DFT results

r2SCAN meta-GGA gives Hf2S (space group P63/mmc) (-1.2% biaxial strain in the (10-10) plane) (remark: without LO-TO splitting) an ω_max(Γ) of 328 cm-1.

r2SCAN meta-GGA predicts that Sn2TiMg5 (space group C222) (remark: without LO-TO splitting) has an ω_max(Γ) of 268 cm-1.